Simulation summary

Compound, System, Method, Remark, Core-level C 1s binding-energy shift (relative to C bonded to 3 H and O in gaseous SiMe3(OMe)) [eV]
α-cristobalite SiO2(101) with 4.9 single silanols per nm², "C atom (in a molecule with no bond to the surface; bonded to 3 H and O) of intact adsorbed SiMe3(OMe), coverage 0.61 per nm²", PBEsol ΔSCF on r2SCAN+rVV10 geometries, not checked against measurements, -0.11